Computed values

ordered Ga0.125Al0.875P in P3m1, neutral point defect V_P (site 4 of 8), relative to the pure elements, supercell of 64 atoms / r2SCAN+D3(BJ) / E_form: 4.61 eV
cesium indium bromide (CsInBr3) in R-3, (10-10) face, d_slab = 7.0 Å / LDA / calculated band gap: 1.18 eV
ordered Mg0.25Cd0.5Hg0.25Te in Pm, point defect Cl_Te (next to 1 Cd, 2 Hg and 1 Mg), 1-in-16 replacement / r2SCAN / calculated largest spacing between adjacent energy levels near the Fermi level: 0.971 eV / calculated energy separation between the highest filled and lowest empty states: 0.000 eV
W4Ru6NiPt intermetallic in P1 / HSE06 / density of states within about 0.4 eV of the Fermi energy: 0.714 states/eV per atom / enthalpy of mixing ΔH_mix from the Cm end members W2Ru3Ni and W2Ru3Pt: -0.421 meV atom⁻¹
VMo2 intermetallic in I4/mmm, neutral point defect H_i, 27-atom host supercell, Mo-rich regime / LDA (remark: doubtful: it includes the strain energy of another functional's geometry) / E_form: -0.31 eV
Ag2PtF6 in R-3 / HSE06 / calculated largest spacing between adjacent energy levels near the Fermi level: 4.031 eV / calculated energy separation between the highest filled and lowest empty states: 4.031 eV
ordered Zr4PtIn0.5Ga2.5 in I4/mmm / r2SCAN / calculated band gap: 0.00 eV
NiCuAl2 intermetallic in Fm-3m, point defect Au_Cu, 1-in-8 replacement / PET-OMat-S (machine-learned potential) / substitution energy: 0.22 eV
W2Si in Fddd, (010) surface, 8.4 Å film / HISS (remark: doubtful: it includes the strain energy of another functional's geometry) / surface formation energy: 3.07 J m⁻²
W2O3Br4 in C2/m / LDA / calculated band gap: 0.00 eV
Au6AgSn8 intermetallic in R-3 / PET-OMat-S (machine-learned potential) / ΔHf: -0.13 eV/atom
ordered GaP0.5As0.5 in P1, point defect Al_Ga (site 3 of 4), +2% biaxial strain in the (010) plane (cubic {110}), 1 in 16 substituted / PET-MAD-S 1.6 (machine-learned potential) / substitution energy: -0.39 eV